DFT results

[PBEsol on HSE06 geometries] α-aluminium oxide, Pd substitutional on Al (Pd_Al), charge 0, spin 1/2, about C1 symmetry, nucleus: O with 3 Al at 1.80 to 1.92 Å and 1 Pd at 2.10 Å, 2.1 Å from the atom with the most spin: isotropic hyperfine parameter a for ¹⁷O = -71.9 MHz, anisotropic part b of the ¹⁷O hyperfine interaction (A∥ = a_iso + 2b) = -24.4 MHz, eQV_zz/h at the ¹⁷O nucleus = 2.46 MHz, N↑ − N↓ in the atom's Voronoi cell = 0.146 electrons
[HSE] m-hafnium dioxide, S substitutional on O neighboring a C substitutional on O (S_O–C_O), charge +1, spin 1/2, on the O site with 3 Hf at a mean 2.08 Å and the O site with 3 Hf at a mean 2.08 Å, about C1 symmetry, nucleus: O with 3 Hf at 2.04 to 2.14 Å, 2.77 Å from the atom with the most spin: isotropic hyperfine parameter a for ¹⁷O = -9.21 MHz, anisotropic part b of the ¹⁷O hyperfine interaction (A∥ = a_iso + 2b) = -3.25 MHz, eQV_zz/h at the ¹⁷O nucleus = 0.83 MHz, EFG asymmetry (V_xx − V_yy)/V_zz = 0.81, N↑ − N↓ in the atom's Voronoi cell = 0.022 electrons, PAW-sphere s spin population of the atom = 0.001 electrons
[HSE] hafnium zirconate (HfZrO4) in Pc, Ta substitutional on Hf neighboring a Sr substitutional on Hf (Ta_Hf–Sr_Hf), polar orthorhombic phase, Hf and Zr in alternate (001) planes, charge 0, spin 1/2, about C1 symmetry, nucleus: O with 1 Hf at 2.08 Å, 1 O at 2.08 Å, 1 Zr at 2.10 Å and 1 Sr at 2.33 Å, with the most spin (remark: this charge is never the stable one): isotropic hyperfine parameter a for ¹⁷O = -55.3 MHz, anisotropic part b of the ¹⁷O hyperfine interaction (A∥ = a_iso + 2b) = -96.5 MHz, eQV_zz/h at the ¹⁷O nucleus = -10.0 MHz, EFG asymmetry (V_xx − V_yy)/V_zz = 0.38, N↑ − N↓ in the atom's Voronoi cell = 0.597 electrons, PAW-sphere s spin population of the atom = 0.011 electrons